At the r2SCAN shifted to the HSE06 gap level, Ca4Cu3Zn2P5 (P6_3/mmc) shows an ordinary-ray index of refraction at a wavelength of 589 nm of 3.88 and a c-axis refractive index at 589 nm of 3.56.
According to r2SCAN, CaY3Zn4 (P4/mmm) has an EFG Vzz (Ca) of 0.10 ×10²¹ V/m², an EFG asymmetry parameter η at the Ca site of 0.00, an absolute value of eQV_zz/h at the calcium nucleus of 0.101 MHz, a position of the highest-frequency peak in the calcium NQR spectrum of 0.022 MHz, an EFG Vzz (Zn) of -0.82 ×10²¹ V/m² and an EFG asymmetry parameter η at the Zn site of 0.97.
According to r2SCAN, Na4Pu3SbS8 (R-3m) has a valence-band separation Ev1 − Ev2 within the VBM spin channel of 0.00 eV and an energy distance to the opposite-spin VBM of 0.86 eV.
According to r2SCAN+rVV10, Li2Ba2BiP (P-6m2) has a 3p orbital population per P atom (occupied states) of 4.9 and a centroid of the occupied P 3p PDOS (E_VBM = 0) of -1.55 eV.
According to r2SCAN+rVV10, TlTcH2Cl8 (C2/m) has an EFG Vzz (H) of 1.70 ×10²¹ V/m², an EFG asymmetry parameter η at the H site of 0.05, an absolute value of eQV_zz/h at the hydrogen nucleus of 0.118 MHz and a position of the highest-frequency peak in the hydrogen NQR spectrum of 0.090 MHz.
At the r2SCAN level, Ba2NdSbO6 (R-3) shows a 5p orbital population per Sb atom (occupied states) of 1.1, a centroid of the occupied Sb 5p PDOS (E_VBM = 0) of -3.76 eV, a 2p orbital population per O atom (occupied states) of 5.1 and a centroid of the occupied O 2p PDOS (E_VBM = 0) of -1.48 eV.
At the r2SCAN level, MnRuIr3 (C2/m) shows a PDOS(EF) of manganese 3d orbitals per eV per atom of Mn of 0.49, a PDOS(EF) of ruthenium 4d orbitals per eV per atom of Ru of 1.06 and a PDOS(EF) of iridium 5d orbitals per eV per atom of Ir of 0.79.
According to HSE06, Rb2Hg2PdI4 (I4/mmm) has a theoretical minimum direct energy gap of 0.57 eV, a theoretical Eg (with SOC) of 0.33 eV and a theoretical minimum vertical band gap in the presence of SOC of 0.59 eV.
At the r2SCAN level, CrFe2Ir3 (Cmmm) shows a 3d orbital population per Cr atom (occupied states) of 4.9, an occupied Cr 3d band center relative to the Fermi level of -2.44 eV, a 3d orbital population per Fe atom (occupied states) of 6.5, an occupied Fe 3d band center relative to the Fermi level of -3.86 eV, a 5d orbital population per Ir atom (occupied states) of 8.0 and an occupied Ir 5d band center relative to the Fermi level of -3.50 eV.
At the r2SCAN+U level, CsPuMo2O8 (P-3m1) shows a theoretical minimum direct energy gap of 1.60 eV and a theoretical Eg (with SOC) of 1.20 eV.
According to r2SCAN, Sr3CuAg2 (Pnma) has a 3d orbital population per Cu atom (occupied states) of 9.9, an occupied Cu 3d band center relative to the Fermi level of -2.81 eV, a 4d orbital population per Ag atom (occupied states) of 9.9 and an occupied Ag 4d band center relative to the Fermi level of -5.07 eV.
At the r2SCAN level, IrZn6 (Cmmm) shows a L* value of 73, a CIELAB a* (+ red, − green) of 2, a b* value of -1 and a C* value in CIELAB color space of 2.
According to r2SCAN, Nb14PdPt (Cmmm) has an interband part of Im ε(ω) at a photon energy of 0.5 eV of 155, an interband part of Im ε(ω) at a photon energy of 0.75 eV of 96, an interband part of Im ε(ω) at a photon energy of 1 eV of 63, an interband part of Im ε(ω) at a photon energy of 1.25 eV of 44, an interband part of Im ε(ω) at a photon energy of 1.5 eV of 34 and an interband part of Im ε(ω) at a photon energy of 2 eV of 25.
According to r2SCAN, WMo5 (Cmmm) has a ΔEf of 0.00 eV/atom.
According to r2SCAN+rVV10 shifted to the HSE06 gap, Ba2NpSe4 (Pbam) has a theoretical absorption threshold measured from the band-gap energy of 0.21 eV, a direct absorption edge (α = 10 μm⁻¹) of 3.03 eV, a 589 nm absorption coefficient due to k-conserving transitions of 0.12 per μm and an ideal solar cell efficiency for a 0.5 μm thick absorber with direct absorption only of 16.1 %.
According to r2SCAN, Pd6Ag5Bi (Immm) has an elastic stiffness C11 of 174 GPa, an elastic stiffness C12 of 121 GPa, an elastic stiffness C13 of 92.0 GPa, an elastic stiffness C22 of 150 GPa, an elastic stiffness C23 of 127 GPa and an elastic stiffness C33 of 173 GPa.